First-principles data

Q: What does DLPNO-CCSD(T)/CBS//B3LYP-D4 plus ωB97M-V/SMD solvation with no outer waters give for the formation of [Pb(C₃H₂O₄)₂(H₂O)]²⁻ from [Pb(C₃H₂O₄)(H₂O)₃] and C₃H₂O₄²⁻ with release of 2 H₂O in aqueous solution (ligand, in any protonation state: malonate) (remark: the same calculation in ωB97M-V/SMD missed its lab check; the method's mean absolute error on like measurements is 9.5 log units)?
A: The log₁₀ K_bind (25 °C) is 9.6.

Q: What does LC-ωPBE-D3(BJ)/SMD//B3LYP-D4 with no outer waters give for the complexation equilibrium [Cr(CH₃N₅)(OH)(H₂O)₄]²⁺ + CH₂N₅⁻ ⇌ [Cr(CH₃N₅)₂(OH)₂(H₂O)₂]⁺ + H₂O in water (ligand, in any protonation state: 5-aminotetrazolate) (remark: the same calculation in ωB97M-V/SMD missed its lab check; the method's mean absolute error on like measurements is 10.4 log units)?
A: The log₁₀ K_bind (25 °C) is 11.1.

Q: What does PBE0-D3(BJ)/SMD//B3LYP-D4 with 12 explicit outer waters give for the aqueous-phase ligand substitution step [Sn(C₂H₈NO)(OH)(H₂O)₂]²⁺ + C₂H₇NO ⇄ [Sn(C₂H₈NO)₂(OH)₂]²⁺ + H₂O (ligand, in any protonation state: ethanolamine) (remark: the same calculation in ωB97M-V/SMD missed its lab check; the method's mean absolute error on like measurements is 3.3 log units)?
A: The log₁₀ K_bind (25 °C) is 0.9.

Q: What does LC-ωPBE-D3(BJ)/SMD//B3LYP-D4 with no outer waters give for the reaction of [Co(H₂O)₆]²⁺ with C₇H₅N₂⁻ in water to give [Co(C₇H₆N₂)(OH)(H₂O)₃]⁺ and 2 H₂O (ligand, in any protonation state: benzimidazole) (remark: the same calculation in ωB97M-V/SMD missed its lab check; the method's mean absolute error on like measurements is 10.4 log units)?
A: The log₁₀ K_bind (25 °C) is 13.1.

Q: What does PBE0-D3(BJ)/SMD//B3LYP-D4 with 12 explicit outer waters give for the aqueous equilibrium [Ag(NO3)(H2O)3] + NO3⁻ ⇌ [Ag(NO3)2(H2O)2]⁻ + H2O (ligand, in any protonation state: nitrate) (remark: the same calculation in ωB97M-V/SMD missed its lab check; the method's mean absolute error on like measurements is 3.3 log units)?
A: The log₁₀ K_bind (25 °C) is -1.8.

Q: What does DLPNO-CCSD(T)/CBS//B3LYP-D4 plus ωB97M-V/SMD solvation with no outer waters give for I⁻ coordination to aqueous [Ru(H₂O)₆]²⁺ forming [RuI(H₂O)₅]⁺ and releasing H₂O (remark: the same calculation in ωB97M-V/SMD missed its lab check; the method's mean absolute error on like measurements is 9.5 log units)?
A: The log₁₀ K_bind (25 °C) is 7.9.

Task: estimate the r2SCAN-D4/SMD//B3LYP-D4 with no outer waters result for the aqueous equilibrium [Co(NO3)2(H2O)3] + NO3⁻ ⇌ [Co(NO3)3(H2O)3]⁻ (ligand, in any protonation state: nitrate) (remark: the same calculation in ωB97M-V/SMD missed its lab check; the method's mean absolute error on like measurements is 10.1 log units).
Answer: log₁₀ K_bind (25 °C) -0.2

Q: What does r2SCAN-D4/SMD//B3LYP-D4 with no outer waters give for the aqueous ligand exchange [V(H₂O)₆]³⁺ + C₂H₆O₇P₂²⁻ → [V(C₂H₆O₇P₂)(H₂O)₄]⁺ + 2 H₂O (ligand, in any protonation state: 1-hydroxyethane-1,1-diphosphonate) (remark: the same calculation in ωB97M-V/SMD missed its lab check; the method's mean absolute error on like measurements is 10.1 log units)?
A: The log₁₀ K_bind (25 °C) is 26.4.

Q: What does ωB97M-V/SMD//B3LYP-D4 with 12 explicit outer waters give for the C₃H₂O₄²⁻ binding step [Ce(C₃H₂O₄)₂(H₂O)₄]⁻ + C₃H₂O₄²⁻ ⇌ [Ce(C₃H₂O₄)₃(H₂O)₂]³⁻ + 2 H₂O in water (ligand, in any protonation state: malonate) (remark: this method missed its lab check; the method's mean absolute error on like measurements is 2.5 log units)?
A: The log₁₀ K_bind (25 °C) is -1.7 and the ΔG° of reaction at 25 °C is 9.5 kJ/mol.

Task: estimate the r2SCAN-D4/SMD//B3LYP-D4 with no outer waters result for the aqueous equilibrium [Sn(NH2OH)(H2O)4]²⁺ + NH2OH ⇌ [Sn(NH2OH)2(H2O)2]²⁺ + 2 H2O (ligand, in any protonation state: hydroxylamine) (remark: the same calculation in ωB97M-V/SMD missed its lab check; the method's mean absolute error on like measurements is 10.1 log units).
Answer: log₁₀ K_bind (25 °C) 4.7

Q: What does LC-ωPBE-D3(BJ)/SMD//B3LYP-D4 with no outer waters give for the complexation equilibrium [Cr(C₂H₃O₂)(H₂O)₅]²⁺ + C₂H₃O₂⁻ ⇌ [Cr(C₂H₃O₂)₂(H₂O)₄]⁺ + H₂O in water (ligand, in any protonation state: acetate) (remark: the same calculation in ωB97M-V/SMD missed its lab check; the method's mean absolute error on like measurements is 10.4 log units)?
A: The log₁₀ K_bind (25 °C) is 11.9.

Q: What does LC-ωPBE-D3(BJ)/SMD//B3LYP-D4 with no outer waters give for the aqueous-phase reaction [Sn(C₂H₃N₃)(H₂O)₃]²⁺ + C₂H₃N₃ → [Sn(C₂H₃N₃)₂(H₂O)₃]²⁺ (ligand, in any protonation state: 1,2,4-triazole) (remark: the same calculation in ωB97M-V/SMD missed its lab check; the method's mean absolute error on like measurements is 10.4 log units)?
A: The log₁₀ K_bind (25 °C) is -0.7.

Q: What does ωB97M-V/C-PCM//B3LYP-D4 with no outer waters give for [Ti(H₂O)₆]³⁺ + C₆H₅O₇³⁻ ⇌ [Ti(C₆H₆O₇)(OH)(H₂O)₂] + 3 H₂O (aq) (ligand, in any protonation state: citrate) (remark: the same calculation in ωB97M-V/SMD missed its lab check)?
A: The log₁₀ K_bind (25 °C) is 53.6.

Task: estimate the DLPNO-CCSD(T)/CBS//B3LYP-D4 plus ωB97M-V/SMD solvation with no outer waters result for the aqueous-phase ligand substitution [Ge(H₂O)₄]²⁺ + C₃H₂O₄²⁻ → [Ge(C₃H₂O₄)(H₂O)] + 3 H₂O (ligand, in any protonation state: malonate) (remark: the same calculation in ωB97M-V/SMD missed its lab check; the method's mean absolute error on like measurements is 9.5 log units).
Answer: log₁₀ K_bind (25 °C) 31.8

Q: What does PBE0-D3(BJ)/SMD//B3LYP-D4 with no outer waters give for the aqueous-phase reaction [Mn(C₃H₄N₂)(H₂O)₅]²⁺ + C₃H₄N₂ → [Mn(C₃H₄N₂)₂(H₂O)₅]²⁺ (ligand, in any protonation state: pyrazole) (remark: the same calculation in ωB97M-V/SMD missed its lab check; the method's mean absolute error on like measurements is 10.0 log units)?
A: The log₁₀ K_bind (25 °C) is -3.2.

Task: estimate the ωB97M-V/C-PCM//B3LYP-D4 with no outer waters result for the aqueous equilibrium [Cr(H3SiO4)(H2O)5]²⁺ + H3SiO4⁻ ⇌ [Cr(H3SiO4)2(H2O)4]⁺ + H2O (ligand, in any protonation state: silicate) (remark: the same calculation in ωB97M-V/SMD missed its lab check).
Answer: log₁₀ K_bind (25 °C) 25.8